HSE06 ΔSCF on r2SCAN+rVV10 geometries run on hydroxylated m-HfO2(-111) with terminal and bridging OH coverages of 2.3 and 2.3 nm⁻², C atom (in C12H14Hf; bonded to H, 2 C and Hf; one of 8 alike) of the adsorbed product of the step O-H* + O-Hf(MeCp)2(OMe)* → (O)2Hf(MeCp)2* + MeOH (earlier: Hf(MeCp)2Me(OMe) binds at O-H and loses Me as CH4), coverage 0.76 per nm² (remark: its lab check passed, but had no case like this; the product may have lower forms) finished: binding energy Eb of the carbon 1s level with respect to the vacuum level of the surface without adsorbates (calibrated to one measured line) = 289.76 eV
HSE06+D3(BJ)//r2SCAN+rVV10 run on 4-atom Ni nanocluster on the hydroxylated α-Al2O3(0001) surface carrying 15.3 bridging OH per nm², unreacted with the surface (remark: the same calculation in r2SCAN+rVV10 missed its lab check; may include a change of the surface itself; the program warned about an electronic state; the flat form isn't level) finished: energy of the heaped or upright form less the flat-lying form = -0.10 eV